Computed values

| formula | symmetry | system | method | remark | result |
|---|---|---|---|---|---|
| orthorhombic RuAl2(001) surface | Fddd | film thickness 4.4 Å | r²SCAN | - | mean distance to the closest neighbouring atom 2.548 Å; film thickness measured between the outermost atomic centers 2.276 Å; min. internuclear distance 2.548 Å |
| rhombohedral Ba2SrZn2Ga2 | R-3m | - | r²SCAN | - | a 4.511 Å; c-axis length 40.40 Å; volumetric mass density 4.425 g cm⁻³; mean distance to the closest neighbouring atom 2.943 Å; min. internuclear distance 2.607 Å |
| monoclinic Nb3WMo6(010) surface | P21/m | film thickness 6.7 Å | HSE | - | electronic density of states near the Fermi level (within about 0.2 eV) 0.770 states/eV per atom |
| Sc4SSe5 | C2/m | neutral Sc vacancy (next to 1 S and 5 Se), 30-atom cell | r²SCAN | - | average outward displacement of the defect's nearest neighbors -0.354 Å; maximum displacement of a host atom from its unrelaxed position 0.798 Å |
| tetragonal Ta8Co(110) surface | I4/mmm | film thickness 6.8 Å | HSE | - | electronic density of states near the Fermi level (within about 0.2 eV) 0.783 states/eV per atom |
| monoclinic Ba2SrAl2As4(010) surface | C2/m | film thickness 8.3 Å | GGA-PBEsol | - | E_vac − EF 3.15 eV |
| triclinic InGa6As4Sb3 | P1 | neutral v_As (site 4 of 4), 28-atom supercell, referenced to the pure elements | HSE | doubtful: it includes the strain energy of another functional's geometry | E_f 3.15 eV |
| tetragonal FePt4Pd4(110) surface | I4/mmm | film thickness 11.6 Å | GGA-PBEsol | - | calculated energy gap 0.00 eV |
| Tl2ReCl2Br4 | C2/m | (001) surface, 11.8 Å film | HSE | not the ground state | E_vac − E_VBM 6.74 eV |
| monoclinic CdZn4S4Te | C2 | - | r²SCAN | - | a 5.630 Å; lattice constant b 28.13 Å; c-axis length 3.961 Å; volumetric mass density 4.699 g cm⁻³; mean distance to the closest neighbouring atom 2.399 Å; average distance between S and its 4 nearest neighbours 2.384 Å |
| orthorhombic Nb3V5(100) surface | Cmmm | film thickness 7.8 Å | r²SCAN | - | mean distance to the closest neighbouring atom 2.469 Å; film thickness measured between the outermost atomic centers 6.254 Å; min. internuclear distance 2.262 Å |
| Ca3ZrPd4 | P4/mmm | (110) surface, 9.6 Å film | r²SCAN | - | mean distance to the closest neighbouring atom 2.817 Å; film thickness measured between the outermost atomic centers 7.845 Å; min. internuclear distance 2.645 Å |